hexagonal GaN(0001)A/hexagonal WSe₂(0001) interface by r²SCAN+rVV10 with HSE06 band edges => valence band offset of GaN with respect to WSe₂ -0.403 eV, conduction band offset of GaN with respect to WSe₂ 1.38 eV
rhombohedral Al₂O₃(011̄2)/cubic BaTe(100) interface by r²SCAN+rVV10 with HSE06 band edges => valence band offset of Al₂O₃ with respect to BaTe -3.22 eV, conduction band offset of Al₂O₃ with respect to BaTe 2.93 eV
trigonal B₂O₃(101̄1)/cubic BaSnO₃(110) interface, fit 2 by r²SCAN+rVV10 with HSE06 band edges => valence band offset of B₂O₃ with respect to BaSnO₃ -0.967 eV, conduction band offset of B₂O₃ with respect to BaSnO₃ 4.96 eV
Fd-3m Si(111) on P63/mmc BN(0001) by r²SCAN+rVV10 with HSE06 band edges => valence band offset of Si with respect to BN 1.55 eV, conduction band offset of Si with respect to BN -2.85 eV